Calculations on CdGeMg (F-43m) with r2SCAN yield a volume of 22.0 Å³/atom.